Calculated properties

Crystal & Case & Method & Remark & Result \\
\hline
Zr₃Te(100) (I4̄)/SrZrO₃(100) (Pm3̄m) interface & - & r2SCAN+rVV10 with HSE06 band edges & this method failed a lab check: a barrier's change between two metals on one substrate & n-type barrier height 0.79 eV; p-type barrier height 4.06 eV \\
interface between Ir(001) and Y₂O₃(110) & - & r2SCAN+rVV10 with HSE06 band edges & - & n-type barrier height 2.57 eV \\
Rh(111) (Fm3̄m)/HfS₂(0001) (P3̄m1) interface & - & r2SCAN+rVV10 with HSE06 band edges & this method failed a lab check: a barrier's change between two metals on one substrate & n-type barrier height 0.33 eV; p-type barrier height 1.51 eV \\
PdSn on InGaP2(001) & - & r2SCAN with HSE06 band edges & this method failed its lab check & n-type barrier height 0.96 eV; p-type barrier height 0.77 eV \\
P substituting for Si at the C54-TiSi₂(010)/Si(001) interface & 1.35 × 10¹⁴ atoms per square centimeter & hybrid DFT (HSE06) & a nearly equal site gives another shift; an idealized interface; the same calculation in r2SCAN failed its lab check & Schottky barrier height for electrons 0.38 eV; φ_B,p 0.77 eV \\
PtAl₂ contact to c-BN(001) & - & r2SCAN with HSE06 band edges & this method failed its lab check & n-type barrier height 2.73 eV; p-type barrier height 3.05 eV \\
Pm-3n W(110) on P-4m2 AlInAs2(100) [zincblende (110)] & - & r2SCAN+rVV10 with HSE06 band edges & this method failed a lab check: a barrier's change between two metals on one substrate & n-type barrier height 0.52 eV; p-type barrier height 0.88 eV \\
HfRu(110) (Pm3̄m)/NaMgF₃(001) (Pnma) interface & - & r2SCAN+rVV10 with HSE06 band edges & this method failed a lab check: a barrier's change between two metals on one substrate & n-type barrier height 2.59 eV; p-type barrier height 7.02 eV \\
ML MoSSe (Se side down)/Ti(112̄0) & - & r2SCAN+rVV10 with HSE06 band edges & the sheet didn't stay whole; this method failed a lab check: a barrier's change between two contacts, against spectra & n-type barrier height 1.03 eV; p-type barrier height 0.917 eV \\
ZrSi contact to ZnSe(110) & - & r2SCAN with HSE06 band edges & this method failed a lab check: a barrier's change between two contacts on one III–V crystal; this method failed a lab check: a barrier's change between two nitrides or other such compounds on Si or Ge & n-type barrier height 0.54 eV; p-type barrier height 1.75 eV \\
TiAl₂ contact to CdS(0001̄) & - & r2SCAN with HSE06 band edges & this method failed its lab check & n-type barrier height 0.35 eV; p-type barrier height 1.81 eV \\
ScPd on AlAs(001) & - & r2SCAN with HSE06 band edges & this method failed its lab check & n-type barrier height 0.62 eV; p-type barrier height 1.37 eV \\